crystal	symmetry	system	experiment	method	remark	result
Se₄SnW	Pmn2₁, No. 31	under 1 GPa	-	rev-vdW-DF2	-	volume per atom 23.8 Å³ per atom
Zn3InAlO6	R3m	-	-	SCAN	-	CBM effective mass 0.22 m₀
Mo₂ReS₈W	P3m1, No. 156	-	-	PBE+D3(BJ)	-	formation energy per atom -0.85 eV per atom
InGa2AlO6	R3	+1.5% biaxial strain in the (0001) plane	-	HSE06@PBE	-	theoretical smallest valence-to-conduction band gap at the same k-point 3.863 eV
Al₆As₈BGa	P4̄2m, No. 111	-	-	PET-OMAD-S (machine-learned potential)	-	G_Hill 42.44 GPa; modulus of elasticity (Hill average) 106.5 GPa; elastic stiffness constant C11 111.8 GPa; elastic stiffness constant C12 54.69 GPa; elastic stiffness constant C13 51.29 GPa; elastic stiffness constant C33 111.7 GPa
Cl₃Hf	P6₃/mcm, No. 193	-	Cl3Hf (phase not stated): formation enthalpy = -2.02 eV/atom	LDA	doubtful: it includes the strain energy of another functional's geometry	formation energy per atom -1.92 eV per atom
CdHgSeTe	P3m1, No. 156	ε_[0001] = -1.5%, uniaxial	-	PBEsol	-	a 4.482 Å; unit-cell edge length c 7.191 Å; mass per unit volume 6.898 g cm⁻³; mean nearest-neighbor separation 2.693 Å; minimum distance from Hg to its nearest neighbors 2.657 Å; distance from mercury to the furthest atom in its first coordination sphere 2.777 Å
S₂W	P6₃/mmc, No. 194	-2% (0001) biaxial strain	-	PBE+D3(BJ)	-	E_strain 14.05 meV/atom; half-trace of the in-plane stress tensor (compression negative) -6.551 GPa
CuKN₂V	P4̄m2, No. 115	-0.5% (001) biaxial strain	-	r²SCAN	doubtful	magnetic moment per atom 0.20 μB per atom
LiNaO₆Ta₂	Pmm2, No. 25	-	-	HSE06@PBE	-	theoretical smallest valence-to-conduction band gap at the same k-point 4.196 eV
MgO₂Zn	Pmn2₁, No. 31	-	-	PBE	-	formation energy per atom -2.02 eV per atom
AlN₄Sc₂Y	I4/mmm, No. 139	ε_[001] = -1.2%, uniaxial	-	PBE	-	average lateral strain 0.362 %
BeZn2Se3	Immm	-	-	MACE-MPA-0 (machine-learned potential)	-	bulk modulus B 75 GPa
CNb₂	P3̄m1, No. 164	biaxially strained by +1% in the (0001) plane, cell otherwise fixed	-	PBE	without LO-TO splitting	highest-frequency Γ mode without LO–TO splitting 589 cm⁻¹
Co₆MoTa	P4/mmm, No. 123	-	-	PBEsol	-	volume per atom 11.3 Å³ per atom
CInNTi	P4/mmm, No. 123	-	-	rSCAN	doubtful: it includes the strain energy of another functional's geometry	formation energy per atom -0.07 eV per atom
VGe2Sb	P3m1	-	-	rev-vdW-DF2	-	volume per atom 22.9 Å³ per atom
double perovskite MgO₆Sr₂W	I4/m, No. 87	ε_[001] = +1.6%, uniaxial	-	PBEsol	-	volume per atom 12.4 Å³ per atom
Al₄As₅Ga	Imm2, No. 44	-	-	PBE	-	formation energy per atom -0.48 eV per atom
NbSi₂W	Immm, No. 71	-	-	PBEsol	-	theoretical VBM–CBM gap 0.00 eV
Ir4GeSi3	R3	-	-	PBE	doubtful	electronic DOS in a window of about ±0.2 eV centered on the Fermi energy 0.106 states/eV per atom
wurtzite CdS	P63mc	+1.5% biaxial strain in the (0001) plane, other dimensions held	unstrained CdS (greenockite, P63mc): band gap = 2.4 eV	HSE06	-	theoretical VBM–CBM gap 2.07 eV
Al₂CNTi₄	P3̄m1, No. 164	-	-	r²SCAN	-	volume per atom 13.5 Å³ per atom
ReSnTe₄	P6̄m2, No. 187	-	-	rev-vdW-DF2	-	electronic DOS in a window of about ±0.2 eV centered on the Fermi energy 0.681 states/eV per atom